DFT results

amorphous SiOCN network in which 11% of the atoms are hydrogen (simulation cell Si40O40N18C10H14), reaction Si-C + HBr → Si-Br + H-C of one molecule with one Si-C bond, minimum over the sampled bonds of this type by r2SCAN on r2SCAN+rVV10 geometries (remark: the same calculation in r2SCAN+rVV10 missed its lab check on reaction energies; the glass is a bond-switching model) → reaction energy relative to the gas-phase molecule and the pristine glass (negative = exothermic) -2.35 eV